Calculated properties

1. V3Ir (space group Fm-3m, cubic): r2SCAN largest atomic moment 0.84 μB, magnetisation 0.02 T, size of the spin polarisation at Fermi level 58 %, lead of parallel spins over the best other order -5.6 meV per magnetic atom
2. Zr3MoN5 (space group P63/mcm, hexagonal): r2SCAN (remark: the magnetic order is undecided) largest atomic moment 0.32 μB, magnetisation 0.00 T, size of the spin polarisation at Fermi level 0.00 %, lead of parallel spins over the best other order -3 meV per magnetic atom
3. Cd3BeCr8S16 (space group P63mc, hexagonal): r2SCAN largest atomic moment 2.87 μB, magnetisation 0.53 T, lead of parallel spins over the best other order 7 meV per magnetic atom
4. ZrMnGe (space group Pnma): r2SCAN largest atomic moment 3.46 μB, magnetisation 0.00 T, size of the spin polarisation at Fermi level 0.00 %, lead of parallel spins over the best other order -47 meV per magnetic atom
5. ThFeCo3Ir (space group P-6m2, hexagonal): r2SCAN largest atomic moment 2.93 μB, magnetisation 1.01 T, size of the spin polarisation at Fermi level 74 %, lead of parallel spins over the best other order 64 meV per magnetic atom
6. Ce2Co3P2N2 (space group P4/nmm): r2SCAN+rVV10 (remark: the magnetic order is undecided) largest atomic moment 2.06 μB, magnetisation 0.30 T, size of the spin polarisation at Fermi level 28 %
7. Mn2AsTe (space group P-6m2, hexagonal): r2SCAN largest atomic moment 4.04 μB, magnetisation 0.00 T, size of the spin polarisation at Fermi level 0.00 %, lead of parallel spins over the best other order -20 meV per magnetic atom
8. K2Fe2TiO6 (space group C2221): HSE06 largest atomic moment 3.69 μB, magnetisation 0.00 T, lead of parallel spins over the best other order -285 meV per magnetic atom
9. Mo3O5(OH) (space group P21/c, monoclinic): r2SCAN largest atomic moment 0.81 μB, magnetisation 0.00 T, size of the spin polarisation at Fermi level 0.00 %
10. La4NiZr2N7 (space group Immm): r2SCAN largest atomic moment 0.69 μB, magnetisation 0.05 T, size of the spin polarisation at Fermi level 100 %, lead of parallel spins over the best other order 4 meV per magnetic atom
11. Mn2IrPd2 (space group Cmmm, orthorhombic): r2SCAN (remark: the magnetic order is undecided) largest atomic moment 3.85 μB, magnetisation 0.09 T, size of the spin polarisation at Fermi level 13 %, lead of parallel spins over the best other order -211 meV per magnetic atom
12. Ba6Ni3Sc2IrO18 (space group P3m1, trigonal): r2SCAN+U largest atomic moment 1.05 μB, magnetisation 0.00 T, lead of parallel spins over the best other order -20 meV per magnetic atom
13. Ti2Mn3Sb (space group P-3m1, trigonal): revTPSS largest atomic moment 1.37 μB, magnetisation 0.29 T, size of the spin polarisation at Fermi level 100 %, lead of parallel spins over the best other order 13 meV per magnetic atom
14. γ2-Mn5Al8 (space group R3m, rhombohedral): r2SCAN largest atomic moment 3.29 μB, magnetisation 0.23 T, size of the spin polarisation at Fermi level 18 %
15. Mg3V7Si5O20 (space group C2/m, monoclinic): r2SCAN+U largest atomic moment 2.18 μB, magnetisation 0.10 T, lead of parallel spins over the best other order -271 meV per magnetic atom
16. Fe4Mo3O15 (space group P3, trigonal): r2SCAN+U (remark: the magnetic order is undecided) largest atomic moment 3.89 μB, magnetisation 0.00 T, lead of parallel spins over the best other order -140 meV per magnetic atom